Computed values

optPBE-vdW run on Mg2PdAu6 (space group C2/m, monoclinic) finished: density of states within about 0.4 eV of the Fermi level = 0.291 states/eV per atom
r2SCAN+rVV10 run on PdSn2 (space group Fm-3m, cubic), neutral Sn vacancy defect, 24-site supercell finished: density of states within about 0.4 eV of the Fermi level = 0.390 states/eV per atom